Computed values

Within r2SCAN, Mn segregated at the Σ5 (210)[001] symmetric tilt grain boundary in fcc Rh (replacing Rh at the most open boundary site, coverage of one solute atom per 0.81 nm²) (remark: this method missed its lab check) is found to have a segregation energy from a substitutional site in bulk Rh (negative if bound) of -0.10 eV.